First-principles data

[DFT-PBEsol] CaLi2AlS4 (No. 121): electronic DOS in a window of about ±0.2 eV centered on the Fermi energy = 0.770 states/eV per atom